Relaxed structures from a DFT study of As on Si's site at the Si core of the Frank partial of vacancy type in SiC (P63mc)

They can include metastable forms and reference structures, such as a clean host or a free molecule. Learned potentials proposed many of the starting structures, and made any amorphous part.

The defect in the dipole's cell (AsC360Si359, charge +1), relaxed in r2SCAN:
720
Lattice="15.9459 -19.0004 0.0069 16.0182 19.0004 0.1043 0 0 12.3107" pbc="T T T"
C 21.248 -9.002 0.05
Si 19.465 -8.441 0.048
C 19.474 -6.551 0.072
C 14.194 -6.488 0.05
Si 15.977 -5.93 0.068
C 16.03 -4.06 0.106
C 21.252 -4.001 0.095
C 10.709 -3.706 0.068
Si 17.79 -3.437 0.111
Si 12.548 -3.335 0.104
C 8.99 2.863 0.12
Si 21.249 3.993 0.147
C 10.69 5.603 0.117
Si 7.116 5.74 0.067
C 16.012 5.93 0.124
C 21.277 5.853 0.107
Si 12.46 6.371 0.12
Si 17.772 6.572 0.116
C 7.125 7.652 0.064
C 12.47 8.251 0.097
C 17.769 8.464 0.091
Si 10.664 8.671 0.086
Si 15.993 9.078 0.091
C 10.665 10.559 0.064
C 17.874 -1.565 0.151
C 12.693 -1.51 0.188
Si 10.982 -0.87 0.236
Si 16.132 -0.934 0.162
Si 21.352 -0.908 0.152
C 16.128 0.93 0.195
Si 14.391 1.55 0.209
Si 19.538 1.554 0.224
C 14.296 3.41 0.164
C 19.494 3.423 0.157
Si 10.735 3.742 0.155
Si 16.034 4.057 0.154
C 11.045 0.918 0.295
C 21.276 0.918 0.305
Si 9.224 1.022 0.399
Si 6.355 0.23 1.222
C 4.492 -0.357 1.343
C 25.259 0.459 1.346
C 7.998 -3.315 1.406
C 2.627 -2.901 1.443
Si 4.457 -2.305 1.416
Si 0.791 0.325 1.423
C 16.782 -16.753 1.468
C 18.616 -14.201 1.519
C 13.232 -14.038 1.499
Si 15.03 -13.488 1.512
Si 20.404 -13.523 1.547
C 15.04 -11.57 1.542
C 9.73 -11.096 1.518
Si 13.284 -10.822 1.536
C 7.944 -8.384 1.501
Si 11.512 -8.145 1.538
C 6.164 -5.672 1.476
Si 7.97 -5.221 1.461
Si 24.221 -1.094 1.54
C 30.893 -0.305 1.535
Si 27.189 0.534 1.478
C 6.349 2.285 1.479
Si 2.664 2.876 1.468
C 20.399 -11.591 1.574
Si 18.604 -11.001 1.561
C 18.595 -9.098 1.581
C 13.264 -8.93 1.554
C 23.922 -8.743 1.601
Si 16.824 -8.459 1.577
Si 22.107 -8.339 1.595
C 16.841 -6.569 1.604
C 22.072 -6.454 1.611
C 11.519 -6.263 1.556
Si 18.601 -5.937 1.614
Si 13.337 -5.831 1.592
As 23.852 -5.71 1.601
C 18.645 -4.065 1.643
C 13.398 -3.982 1.639
C 23.839 -3.853 1.598
Si 20.389 -3.402 1.643
Si 9.817 -3.01 1.61
Si 25.517 -2.957 1.592
C 29.111 -2.931 1.565
C 27.365 2.52 1.561
Si 29.188 3.027 1.574
Si 8.038 3.303 1.633
Si 23.878 3.804 1.577
C 8.029 5.217 1.618
C 23.933 5.649 1.588
Si 25.754 6.006 1.601
Si 9.777 6.091 1.647
Si 20.416 6.511 1.643
C 9.796 7.98 1.629
Si 7.981 8.363 1.606
C 15.124 8.422 1.635
C 20.418 8.393 1.621
Si 23.994 8.727 1.608
Si 13.332 8.938 1.631
Si 18.656 9.079 1.625
C 13.319 10.84 1.608
C 18.642 10.977 1.606
Si 11.514 11.293 1.602
Si 22.202 11.418 1.602
Si 16.86 11.634 1.604
C 11.497 13.214 1.589
C 16.841 13.556 1.582
Si 13.228 14.092 1.58
Si 18.64 14.175 1.575
Si 14.977 16.758 1.553
Si 15.18 -3.417 1.65
C 15.279 -1.554 1.699
C 20.491 -1.544 1.685
Si 13.551 -0.915 1.725
Si 18.728 -0.935 1.695
Si 16.959 1.563 1.733
C 11.681 3.321 1.706
C 16.898 3.439 1.697
C 22.094 3.36 1.691
Si 13.413 3.988 1.698
Si 18.642 4.057 1.692
C 13.374 5.84 1.664
C 18.642 5.933 1.659
Si 15.128 6.535 1.659
C 9.951 -1.179 1.804
C 13.571 0.927 1.758
C 18.698 0.928 1.753
Si 11.83 1.506 1.809
Si 22.166 1.518 1.883
C 8.765 -0.068 2.047
C 7.282 -0.558 2.611
Si 24.481 1.28 2.833
Si 7.18 -2.509 2.9
Si 3.566 0.305 2.916
C 14.04 -16.691 3.003
Si 15.874 -16.098 3.012
C 15.912 -14.173 3.046
Si 12.382 -13.296 3.043
Si 8.846 -7.846 3.04
C 8.832 -5.947 3.018
Si 5.313 -4.946 3.007
C 5.345 -3.002 2.966
C 1.718 -0.324 2.952
C 28.06 -0.269 3.039
C 3.586 2.237 2.998
Si 5.404 2.905 3.026
Si 17.711 -13.558 3.062
C 17.715 -11.638 3.093
C 12.383 -11.383 3.07
Si 15.94 -10.971 3.087
Si 21.26 -10.895 3.123
Si 10.636 -10.566 3.06
C 15.934 -9.075 3.109
C 21.248 -9.001 3.131
C 10.599 -8.675 3.07
Si 14.175 -8.366 3.101
Si 19.465 -8.441 3.127
C 19.474 -6.551 3.15
C 14.194 -6.488 3.128
Si 15.977 -5.93 3.147
Si 10.66 -5.569 3.095
Si 26.552 -5.253 3.138
C 10.709 -3.706 3.145
C 26.495 -3.334 3.13
Si 28.168 -2.324 3.101
C 23.152 -1.419 3.112
Si 29.964 0.358 3.072
C 24.699 3.095 3.094
Si 26.545 3.328 3.111
C 5.382 4.87 3.079
C 26.601 5.248 3.135
Si 7.116 5.74 3.144
Si 23.075 6.333 3.139
C 7.125 7.652 3.143
C 23.077 8.207 3.145
C 10.665 10.559 3.145
C 21.304 10.849 3.143
C 15.974 10.982 3.147
Si 14.177 11.551 3.143
Si 19.539 11.588 3.141
C 14.148 13.494 3.123
C 19.528 13.508 3.119
Si 15.932 14.189 3.118
C 15.903 16.118 3.095
Si 17.729 16.752 3.083
Si 24.803 -8.075 3.15
C 24.815 -6.183 3.162
Si 21.21 -5.862 3.177
C 16.03 -4.06 3.183
C 21.251 -4.001 3.173
Si 17.79 -3.437 3.189
Si 12.548 -3.335 3.182
Si 22.976 -3.297 3.16
C 17.874 -1.565 3.229
Si 16.132 -0.934 3.24
Si 21.352 -0.908 3.23
C 8.99 2.863 3.198
C 14.296 3.41 3.242
C 19.494 3.423 3.235
Si 10.735 3.742 3.233
Si 21.249 3.993 3.225
Si 16.034 4.057 3.232
C 10.69 5.603 3.194
C 16.012 5.93 3.202
C 21.277 5.853 3.184
Si 12.46 6.371 3.198
Si 17.772 6.572 3.194
C 12.47 8.251 3.175
C 17.769 8.464 3.169
Si 10.664 8.671 3.166
Si 21.322 8.959 3.156
Si 15.993 9.078 3.169
C 12.693 -1.51 3.265
Si 10.982 -0.87 3.314
C 16.128 0.93 3.272
Si 14.391 1.55 3.287
Si 19.539 1.554 3.302
C 11.045 0.919 3.373
C 21.277 0.918 3.383
Si 9.224 1.022 3.477
Si 6.355 0.23 4.3
C 4.492 -0.357 4.421
C 25.259 0.461 4.423
C 16.782 -16.753 4.545
Si 7.97 -5.221 4.539
C 7.998 -3.315 4.483
C 2.627 -2.901 4.52
Si 4.457 -2.305 4.494
Si 0.79 0.324 4.501
Si 2.664 2.876 4.546
C 18.616 -14.201 4.597
C 13.232 -14.037 4.577
Si 15.03 -13.488 4.59
Si 20.404 -13.523 4.626
C 15.04 -11.57 4.62
C 9.73 -11.096 4.595
Si 18.604 -11 4.64
Si 13.284 -10.821 4.613
C 13.264 -8.93 4.632
C 7.944 -8.384 4.578
Si 11.512 -8.145 4.616
C 11.519 -6.263 4.634
C 6.164 -5.672 4.553
C 29.11 -2.932 4.644
Si 24.229 -1.097 4.62
C 30.892 -0.306 4.613
Si 27.188 0.534 4.556
C 6.349 2.285 4.557
C 27.365 2.521 4.639
Si 14.975 16.757 4.631
C 20.399 -11.591 4.653
C 18.596 -9.098 4.659
C 23.922 -8.753 4.681
Si 16.825 -8.459 4.655
Si 22.114 -8.315 4.676
C 16.841 -6.569 4.682
C 22.115 -6.442 4.689
Si 18.601 -5.938 4.696
Si 13.337 -5.831 4.67
Si 23.852 -5.708 4.704
C 18.645 -4.066 4.721
C 13.398 -3.982 4.717
C 23.843 -3.892 4.676
Si 15.18 -3.417 4.728
Si 20.39 -3.402 4.725
Si 9.817 -3.01 4.687
Si 25.498 -2.972 4.674
Si 29.188 3.028 4.652
Si 8.038 3.304 4.71
Si 23.878 3.804 4.655
C 8.029 5.216 4.696
C 23.933 5.649 4.665
C 13.373 5.84 4.742
C 18.642 5.932 4.736
Si 25.754 6.006 4.678
Si 9.778 6.091 4.725
Si 15.128 6.535 4.737
Si 20.416 6.511 4.721
C 9.796 7.978 4.707
Si 7.981 8.363 4.686
C 15.124 8.422 4.712
C 20.418 8.393 4.699
Si 23.994 8.727 4.686
Si 13.332 8.938 4.71
Si 18.656 9.079 4.703
C 13.32 10.84 4.686
C 18.642 10.977 4.684
Si 11.515 11.293 4.683
Si 22.202 11.418 4.679
Si 16.86 11.634 4.681
C 11.496 13.212 4.669
C 16.841 13.556 4.66
Si 13.224 14.091 4.66
Si 18.64 14.175 4.653
C 15.279 -1.554 4.777
C 20.491 -1.544 4.762
Si 13.551 -0.915 4.803
Si 18.729 -0.935 4.773
C 13.571 0.927 4.835
C 18.698 0.928 4.83
Si 16.96 1.563 4.811
C 11.681 3.321 4.784
C 16.898 3.439 4.775
C 22.094 3.36 4.768
Si 13.412 3.988 4.775
Si 18.643 4.057 4.77
C 9.951 -1.179 4.882
Si 11.83 1.506 4.887
Si 22.168 1.517 4.961
C 8.765 -0.069 5.124
C 7.282 -0.558 5.688
Si 24.48 1.28 5.91
C 5.345 -3.002 6.044
Si 7.18 -2.509 5.977
C 1.717 -0.324 6.03
Si 3.566 0.305 5.993
C 14.04 -16.692 6.081
Si 15.873 -16.098 6.09
C 15.912 -14.173 6.124
Si 17.711 -13.558 6.139
Si 12.381 -13.296 6.121
C 12.383 -11.383 6.148
Si 10.636 -10.566 6.137
C 10.599 -8.675 6.148
Si 8.846 -7.846 6.117
C 8.832 -5.947 6.096
Si 5.313 -4.946 6.084
C 28.058 -0.27 6.117
Si 29.962 0.357 6.149
C 3.585 2.237 6.076
Si 5.404 2.905 6.104
C 17.715 -11.638 6.171
Si 15.94 -10.971 6.164
Si 21.262 -10.891 6.2
C 15.934 -9.075 6.186
C 21.25 -8.999 6.207
Si 14.175 -8.366 6.179
Si 19.469 -8.439 6.205
Si 24.8 -8.049 6.222
C 14.194 -6.488 6.206
C 19.479 -6.549 6.228
C 24.802 -6.175 6.217
Si 15.978 -5.93 6.225
Si 21.228 -5.868 6.236
Si 10.66 -5.569 6.173
Si 26.524 -5.266 6.215
C 10.709 -3.706 6.223
Si 22.988 -3.314 6.219
C 26.492 -3.339 6.206
Si 28.161 -2.329 6.178
C 23.155 -1.422 6.189
C 24.698 3.095 6.172
Si 26.544 3.328 6.188
C 5.382 4.87 6.157
C 26.601 5.249 6.212
Si 7.116 5.74 6.222
Si 23.075 6.333 6.216
C 7.125 7.651 6.221
C 23.077 8.207 6.223
C 17.769 8.464 6.246
Si 10.661 8.675 6.243
Si 21.322 8.959 6.233
Si 15.993 9.078 6.247
C 10.663 10.56 6.221
C 21.304 10.849 6.221
C 15.975 10.982 6.224
Si 14.177 11.551 6.221
Si 19.539 11.588 6.218
C 14.147 13.494 6.2
C 19.528 13.508 6.196
Si 15.931 14.189 6.195
C 15.903 16.118 6.173
Si 17.729 16.751 6.161
C 16.03 -4.06 6.261
C 21.252 -4.002 6.251
Si 17.791 -3.437 6.267
Si 12.548 -3.335 6.26
C 17.874 -1.565 6.307
C 12.693 -1.51 6.343
Si 16.133 -0.935 6.318
Si 21.358 -0.912 6.308
C 8.99 2.863 6.275
C 14.296 3.41 6.319
C 19.494 3.422 6.313
Si 10.735 3.742 6.31
Si 21.249 3.993 6.303
Si 16.034 4.057 6.31
C 10.69 5.603 6.272
C 16.012 5.93 6.28
C 21.277 5.853 6.262
Si 12.459 6.371 6.275
Si 17.772 6.572 6.271
C 12.469 8.252 6.253
Si 10.982 -0.87 6.392
C 16.128 0.93 6.35
Si 14.391 1.55 6.364
Si 19.54 1.553 6.379
C 11.045 0.918 6.451
C 21.278 0.916 6.461
Si 9.224 1.022 6.555
Si 6.355 0.23 7.378
C 4.492 -0.357 7.499
C 25.258 0.461 7.5
C 16.781 -16.753 7.623
C 6.164 -5.672 7.631
Si 7.97 -5.221 7.617
C 7.998 -3.315 7.561
C 2.627 -2.901 7.598
Si 4.457 -2.305 7.572
Si 0.789 0.324 7.578
Si 27.187 0.534 7.633
C 6.349 2.285 7.634
Si 2.664 2.876 7.623
C 18.616 -14.201 7.674
C 13.232 -14.037 7.655
Si 15.03 -13.488 7.667
Si 20.404 -13.522 7.703
C 15.04 -11.57 7.697
C 20.399 -11.59 7.729
C 9.73 -11.096 7.673
Si 18.605 -11 7.717
Si 13.284 -10.822 7.691
C 18.596 -9.098 7.736
C 13.264 -8.93 7.71
Si 16.826 -8.458 7.732
C 7.944 -8.384 7.656
Si 11.512 -8.145 7.694
C 11.519 -6.263 7.712
Si 13.337 -5.831 7.747
Si 25.497 -2.975 7.748
C 29.109 -2.933 7.721
Si 24.229 -1.1 7.695
C 30.892 -0.306 7.691
C 27.365 2.521 7.717
Si 29.187 3.027 7.729
Si 23.878 3.804 7.732
C 23.933 5.649 7.743
C 11.496 13.212 7.744
C 16.841 13.556 7.737
Si 13.22 14.089 7.736
Si 18.64 14.175 7.73
Si 14.974 16.756 7.708
C 23.923 -8.751 7.756
Si 22.116 -8.312 7.751
C 16.842 -6.569 7.76
C 22.117 -6.441 7.766
Si 18.605 -5.938 7.77
Si 23.863 -5.714 7.756
C 18.646 -4.065 7.799
C 13.398 -3.982 7.794
C 23.845 -3.894 7.754
Si 15.181 -3.417 7.806
Si 20.392 -3.404 7.798
Si 9.817 -3.01 7.765
C 20.492 -1.545 7.84
Si 8.038 3.304 7.788
C 22.094 3.36 7.846
Si 18.643 4.057 7.847
C 8.029 5.216 7.774
C 13.373 5.84 7.819
C 18.642 5.932 7.814
Si 25.754 6.006 7.756
Si 9.777 6.092 7.802
Si 15.127 6.535 7.814
Si 20.416 6.511 7.799
C 9.796 7.978 7.784
Si 7.981 8.367 7.761
C 15.124 8.422 7.79
C 20.418 8.393 7.777
Si 23.994 8.727 7.763
Si 13.331 8.938 7.787
Si 18.656 9.079 7.781
C 13.32 10.84 7.763
C 18.642 10.977 7.761
Si 11.514 11.295 7.757
Si 22.202 11.418 7.757
Si 16.86 11.634 7.759
C 15.279 -1.554 7.854
Si 13.551 -0.915 7.88
Si 18.731 -0.936 7.85
C 13.571 0.926 7.913
C 18.698 0.927 7.908
Si 16.96 1.563 7.888
C 11.681 3.32 7.862
C 16.898 3.439 7.852
Si 13.412 3.988 7.853
C 9.951 -1.179 7.96
Si 11.83 1.505 7.964
Si 22.168 1.517 8.038
C 8.765 -0.069 8.202
C 7.282 -0.558 8.766
Si 24.479 1.28 8.985
C 5.345 -3.002 9.122
Si 7.18 -2.509 9.055
C 1.717 -0.324 9.107
Si 3.566 0.305 9.071
C 14.04 -16.692 9.158
Si 15.873 -16.098 9.167
C 15.912 -14.173 9.201
Si 17.711 -13.558 9.217
Si 12.382 -13.296 9.198
C 17.715 -11.638 9.248
C 12.383 -11.383 9.225
Si 15.94 -10.971 9.242
Si 10.636 -10.566 9.215
C 10.599 -8.675 9.226
Si 8.846 -7.846 9.195
C 8.832 -5.947 9.173
Si 5.313 -4.946 9.162
C 28.058 -0.27 9.194
Si 29.962 0.357 9.227
C 3.586 2.237 9.154
Si 5.404 2.905 9.181
C 24.698 3.095 9.249
C 5.382 4.87 9.235
C 15.902 16.118 9.25
Si 17.729 16.751 9.238
Si 21.262 -10.891 9.276
C 15.934 -9.075 9.264
C 21.25 -9 9.285
Si 14.175 -8.366 9.256
Si 19.469 -8.439 9.281
Si 24.8 -8.049 9.293
C 14.194 -6.488 9.283
C 19.479 -6.549 9.305
C 24.802 -6.175 9.294
Si 15.978 -5.93 9.301
Si 21.228 -5.868 9.303
Si 10.66 -5.569 9.25
Si 26.524 -5.266 9.287
C 16.03 -4.06 9.339
C 21.253 -4.002 9.328
C 10.709 -3.706 9.301
Si 17.791 -3.437 9.343
Si 12.548 -3.335 9.337
Si 22.988 -3.314 9.287
C 26.492 -3.339 9.283
Si 28.161 -2.329 9.254
C 23.155 -1.422 9.266
Si 26.544 3.328 9.266
C 26.601 5.248 9.29
C 10.69 5.603 9.35
Si 7.116 5.74 9.299
C 21.277 5.853 9.34
Si 23.075 6.333 9.294
Si 17.772 6.572 9.349
C 7.125 7.651 9.297
C 23.077 8.207 9.301
C 12.469 8.252 9.33
C 17.769 8.464 9.324
Si 10.661 8.675 9.319
Si 21.322 8.959 9.311
Si 15.993 9.078 9.324
C 10.663 10.56 9.298
C 21.304 10.849 9.298
C 15.975 10.982 9.302
Si 14.177 11.551 9.297
Si 19.539 11.588 9.296
C 14.147 13.494 9.277
C 19.528 13.508 9.274
Si 15.931 14.189 9.272
C 17.874 -1.565 9.384
C 12.693 -1.51 9.421
Si 16.133 -0.935 9.395
Si 21.357 -0.912 9.384
C 16.128 0.93 9.428
Si 14.391 1.55 9.442
C 8.99 2.863 9.353
C 14.296 3.41 9.397
C 19.494 3.422 9.39
Si 10.735 3.742 9.388
Si 21.249 3.993 9.38
Si 16.034 4.056 9.387
C 16.012 5.93 9.357
Si 12.459 6.371 9.353
Si 10.982 -0.87 9.469
C 11.045 0.918 9.528
C 21.277 0.916 9.538
Si 19.54 1.553 9.457
Si 9.224 1.022 9.632
Si 6.355 0.229 10.455
C 7.998 -3.315 10.639
Si 4.457 -2.305 10.649
C 4.492 -0.357 10.576
C 25.259 0.462 10.578
C 16.782 -16.753 10.7
C 13.232 -14.037 10.732
Si 15.03 -13.488 10.745
C 7.944 -8.384 10.734
C 6.164 -5.672 10.708
Si 7.97 -5.221 10.694
C 2.627 -2.901 10.675
Si 0.79 0.324 10.656
Si 27.187 0.535 10.71
C 6.349 2.285 10.712
Si 2.664 2.876 10.701
C 18.616 -14.201 10.752
Si 20.404 -13.523 10.78
C 15.04 -11.57 10.775
C 20.399 -11.591 10.806
C 9.73 -11.096 10.751
Si 18.604 -11 10.794
Si 13.284 -10.821 10.769
C 18.596 -9.099 10.813
C 13.264 -8.93 10.787
C 23.922 -8.753 10.831
Si 16.825 -8.459 10.809
Si 22.114 -8.315 10.826
Si 11.512 -8.145 10.771
C 16.841 -6.569 10.837
C 22.115 -6.442 10.843
C 11.519 -6.263 10.789
Si 18.601 -5.938 10.844
Si 13.337 -5.831 10.825
Si 23.852 -5.708 10.808
C 23.843 -3.892 10.832
Si 9.817 -3.01 10.843
Si 25.498 -2.972 10.821
C 29.11 -2.932 10.798
Si 24.229 -1.097 10.769
C 30.892 -0.306 10.768
C 27.365 2.521 10.794
Si 29.188 3.028 10.807
Si 23.878 3.804 10.81
C 23.933 5.649 10.821
Si 25.754 6.006 10.834
Si 7.981 8.363 10.836
Si 23.994 8.727 10.841
C 13.32 10.84 10.841
C 18.642 10.977 10.839
Si 11.515 11.293 10.831
Si 22.202 11.418 10.835
Si 16.86 11.634 10.836
C 11.496 13.212 10.82
C 16.841 13.556 10.815
Si 13.224 14.091 10.812
Si 18.64 14.175 10.808
Si 14.975 16.757 10.785
C 18.645 -4.066 10.876
C 13.398 -3.982 10.872
Si 15.18 -3.417 10.883
Si 20.39 -3.402 10.871
C 15.279 -1.554 10.932
C 20.491 -1.545 10.918
Si 18.729 -0.935 10.928
Si 8.038 3.304 10.866
C 11.681 3.321 10.939
C 16.898 3.439 10.93
C 22.094 3.36 10.924
Si 13.412 3.988 10.931
Si 18.643 4.057 10.925
C 8.029 5.216 10.851
C 13.373 5.84 10.897
C 18.642 5.932 10.892
Si 9.778 6.091 10.88
Si 15.128 6.535 10.892
Si 20.416 6.511 10.876
C 9.796 7.978 10.861
C 15.124 8.422 10.868
C 20.418 8.393 10.854
Si 13.332 8.938 10.864
Si 18.656 9.079 10.858
C 9.951 -1.179 11.037
Si 13.551 -0.915 10.958
C 13.571 0.927 10.991
C 18.698 0.928 10.986
Si 11.83 1.506 11.042
Si 16.959 1.563 10.966
Si 22.167 1.517 11.115
C 8.765 -0.069 11.28
C 7.282 -0.558 11.844
Si 7.18 -2.509 12.133
Si 3.566 0.305 12.149
Si 24.479 1.28 12.063
C 14.04 -16.691 12.236
Si 15.874 -16.098 12.245
Si 5.313 -4.946 12.239
C 5.345 -3.002 12.199
C 1.718 -0.324 12.185
C 3.586 2.237 12.231
C 15.912 -14.173 12.279
Si 17.711 -13.558 12.294
Si 12.381 -13.296 12.276
C 17.715 -11.638 12.326
C 12.383 -11.383 12.303
Si 15.939 -10.971 12.319
Si 10.636 -10.566 12.293
C 15.934 -9.075 12.341
C 10.599 -8.675 12.303
Si 14.175 -8.366 12.334
Si 8.846 -7.846 12.273
C 24.815 -6.184 12.348
C 8.832 -5.947 12.251
Si 10.66 -5.569 12.328
Si 22.976 -3.297 12.347
Si 28.168 -2.323 12.331
C 23.152 -1.418 12.343
C 28.06 -0.269 12.272
Si 29.964 0.359 12.304
Si 5.404 2.905 12.259
C 24.698 3.094 12.328
Si 26.544 3.328 12.343
C 5.382 4.87 12.312
Si 15.932 14.189 12.35
C 15.903 16.118 12.328
Si 17.729 16.752 12.316
Si 21.26 -10.895 12.353
Si 24.803 -8.075 12.364
Si 21.21 -5.862 12.362
Si 26.552 -5.253 12.364
C 26.495 -3.334 12.359
C 26.601 5.248 12.368
Si 23.075 6.333 12.372
C 23.077 8.207 12.378
Si 21.322 8.959 12.389
C 21.304 10.849 12.376
C 15.974 10.982 12.38
Si 14.177 11.551 12.375
Si 19.539 11.588 12.374
C 14.148 13.494 12.355
C 19.528 13.508 12.352
